Computed values

crystal	system	method	remark	E_seg,min (from a bulk Si substitutional site, negative if bound) [eV]
Au substituting for Si at the Σ5 (310)[001] symmetric tilt grain boundary in diamond-cubic Si	charge 0, one solute atom per 0.94 nm²	DD-PBE0	not checked against measurements	-0.72